Calculated properties

At the PBE level, HfZrO4 in Pc (ε_[010] = +2.4%, uniaxial) shows a hole mass (harmonic mean over directions) of 2.198 m_e, an energy relative to the unstrained cell of 4.717 meV/atom and a uniaxial stress, positive in tension of 5.518 GPa.
According to PET-OMAD-S+D3(BJ) (machine-learned potential), Al2PSb in P3m1 (remark: without LO-TO splitting) has a top optical phonon of 415 cm-1.